Calculated properties

Task: estimate the DFT-HSE06 result for Al1 Cu1 S1 Te1 (space group Cc, monoclinic) (+2% (001) biaxial strain).
Answer: calculated min. direct gap 2.405 eV